Calculated properties

O6SnSr2Zr (P4/mmm, No. 123)
functional: GGA-PBE
mass per unit volume: 5.629 g/cm3
average nearest-neighbour interatomic distance: 2.229 Å
unit-cell parameter a: 4.152 Å
lattice parameter c: 8.235 Å
mean distance d_avg of the 6 nearest atoms from the Sn site: 2.063 Å

Fe4N (P-43m, No. 215)
functional: LDA
net spin moment: 1.81 Bohr magnetons per atom
observed: Fe4N (γ', Pm-3m): saturation moment per atom 1.8 μB (0 K)

Au3Bi2PtSn2 (P3m1, No. 156)
functional: GGA-PBE
unit-cell parameter a: 4.464 Å
lattice parameter c: 11.39 Å
mass per unit volume: 12.18 g/cm3
average nearest-neighbour interatomic distance: 2.843 Å
min. Bi–1NN distance: 2.890 Å
maximum first-shell bond length around bismuth: 3.019 Å

FeNbTe3 (P2_1/m, No. 11), ferromagnetic (010) sheets with alternating magnetization
functional: r2SCAN+rVV10
net spin moment: 0.00 Bohr magnetons per atom